Ge₁₅P₈Te₃Se (Pm-3n) was studied in r2SCAN+rVV10, where its modulus of rigidity equals 56 GPa and its elastic modulus equals 138 GPa.
Within r2SCAN, K₃Na₃LiAl₃Ge₂O₁₂ (P1) is found to have a modulus of rigidity of 30 GPa and an elastic modulus of 77 GPa.